Calculated properties

Crystal, Theory, Remark, Result
amorphous (Al2O3)0.7(P2O5)0.3, r²SCAN+rVV10, a learned potential made the glass, "vibrational specific heat (harmonic, T = 100 K) 0.240 J/g·K; vibrational specific heat (harmonic, T = 150 K) 0.402 J/g·K; vibrational specific heat (harmonic, T = 200 K) 0.543 J/g·K; vibrational specific heat (harmonic, T = 250 K) 0.660 J/g·K; vibrational specific heat (harmonic, T = 300 K) 0.755 J/g·K; vibrational specific heat (harmonic, T = 400 K) 0.894 J/g·K"
amorphous (PbO)0.545(Nb2O5)0.164(ZrO2)0.242(Bi2O3)0.048, r²SCAN+rVV10, a learned potential made the glass; the cells have voids, "vibrational specific heat (harmonic, T = 500 K) 0.336 J/g·K; vibrational specific heat (harmonic, T = 600 K) 0.345 J/g·K"
amorphous (ZrO2)0.79(ZnO)0.133(Nb2O5)0.026(TeO2)0.051, r²SCAN+rVV10, a learned potential made the glass, "vibrational specific heat (harmonic, T = 500 K) 0.539 J/g·K; vibrational specific heat (harmonic, T = 600 K) 0.556 J/g·K"
Fe46Ni30P24 glass, r2SCAN meta-GGA, a learned potential made the glass, "vibrational specific heat (harmonic, T = 100 K) 0.253 J/g·K; vibrational specific heat (harmonic, T = 150 K) 0.346 J/g·K; vibrational specific heat (harmonic, T = 200 K) 0.397 J/g·K; vibrational specific heat (harmonic, T = 250 K) 0.427 J/g·K; vibrational specific heat (harmonic, T = 300 K) 0.444 J/g·K; vibrational specific heat (harmonic, T = 400 K) 0.464 J/g·K"
amorphous Co46Fe29B20Ta5, r2SCAN meta-GGA, a learned potential made the glass, "vibrational specific heat (harmonic, T = 100 K) 0.207 J/g·K; vibrational specific heat (harmonic, T = 150 K) 0.293 J/g·K; vibrational specific heat (harmonic, T = 200 K) 0.344 J/g·K; vibrational specific heat (harmonic, T = 250 K) 0.376 J/g·K; vibrational specific heat (harmonic, T = 300 K) 0.396 J/g·K; vibrational specific heat (harmonic, T = 400 K) 0.420 J/g·K"
amorphous C53Si38H9 at 2.538 g/cm³, r²SCAN+rVV10, a learned potential made the glass, "vibrational specific heat (harmonic, T = 500 K) 1.09 J/g·K; vibrational specific heat (harmonic, T = 600 K) 1.17 J/g·K"
amorphous Ge9As5Sb5Se81, r²SCAN+rVV10, a learned potential made the glass, "vibrational specific heat (harmonic, T = 100 K) 0.221 J/g·K; vibrational specific heat (harmonic, T = 150 K) 0.260 J/g·K; vibrational specific heat (harmonic, T = 200 K) 0.279 J/g·K; vibrational specific heat (harmonic, T = 250 K) 0.289 J/g·K; vibrational specific heat (harmonic, T = 300 K) 0.295 J/g·K; vibrational specific heat (harmonic, T = 400 K) 0.302 J/g·K"
amorphous Ga26Ge25Se49, r²SCAN+rVV10, a learned potential made the glass, "vibrational specific heat (harmonic, T = 100 K) 0.226 J/g·K; vibrational specific heat (harmonic, T = 150 K) 0.274 J/g·K; vibrational specific heat (harmonic, T = 200 K) 0.296 J/g·K; vibrational specific heat (harmonic, T = 250 K) 0.308 J/g·K; vibrational specific heat (harmonic, T = 300 K) 0.315 J/g·K; vibrational specific heat (harmonic, T = 400 K) 0.323 J/g·K"
amorphous Co55Fe35B10, r2SCAN meta-GGA, a learned potential made the glass, "vibrational specific heat (harmonic, T = 100 K) 0.233 J/g·K; vibrational specific heat (harmonic, T = 150 K) 0.322 J/g·K; vibrational specific heat (harmonic, T = 200 K) 0.371 J/g·K; vibrational specific heat (harmonic, T = 250 K) 0.400 J/g·K; vibrational specific heat (harmonic, T = 300 K) 0.419 J/g·K; vibrational specific heat (harmonic, T = 400 K) 0.440 J/g·K"
Co60Hf19Si5B16 glass, r2SCAN meta-GGA, a learned potential made the glass, "vibrational specific heat (harmonic, T = 500 K) 0.327 J/g·K; vibrational specific heat (harmonic, T = 600 K) 0.332 J/g·K"
amorphous Si0.85Mg0.15O0.74N0.74, r²SCAN+rVV10, a learned potential made the glass, "vibrational specific heat (harmonic, T = 500 K) 0.977 J/g·K; vibrational specific heat (harmonic, T = 600 K) 1.04 J/g·K"
amorphous Zr58La42 oxide, r²SCAN+rVV10, a learned potential made the glass, "vibrational specific heat (harmonic, T = 500 K) 0.455 J/g·K; vibrational specific heat (harmonic, T = 600 K) 0.467 J/g·K"